Within PBEsol, ZnCd5Se3Te2S (Pm) is found to have a density of 5.590 g/cm³, a mean distance to the nearest neighbour of 2.574 Å, a lattice constant a of 7.470 Å, a lattice constant b of 4.313 Å, a lattice constant c of 10.62 Å and a β of the conventional cell of 90.14 °.
Within HSE06+D3, a sheet of Bi3SbS2Te4 (Pm) (1 layer) is found to have a mean distance to the nearest neighbour of 2.880 Å, a height between the outermost atoms of 7.604 Å, a lattice constant a of 4.211 Å and a lattice constant b of 7.268 Å.
Mn3Co3Si2 (R3m) was studied in PBEsol, where its bulk modulus equals 240 GPa.
A (110)-oriented surface of TiPdZnAl (F-43m) (6.5 Å film) was studied in MS-PBEl (remark: doubtful: it includes the strain energy of another functional's geometry), where its surface energy equals 1.5 J/m2.
Within HSE06, a (11-20)-oriented surface of RuNi2Cu (P-6m2) (3.8 Å film) is found to have a calculated band gap of 0.0 eV.
Within optB88-vdW, a (10-10)-oriented surface of RuIr (P-3m1) (9.4 Å film) (remark: doubtful: it includes the strain energy of another functional's geometry) is found to have a surface energy of 3.1 J/m2.
Within HSE06, substitutional Sb on the Se site (site 4 of 4) in MgPb7Se8 (C2/m) (6.25% Sb) is found to have a calculated widest gap near the Fermi level of 0.683 eV and a calculated gap between filled and empty levels of 0.000 eV.
A neutral vacancy on the Ni sublattice in NiAu7 (Fm-3m) (32-atom cell) was studied in PBEsol (remark: doubtful: the average over energy may be far from the value at the Fermi level itself, and can even change the other way), where its density of states within about 0.4 eV of the Fermi level equals 0.486 states/eV per atom.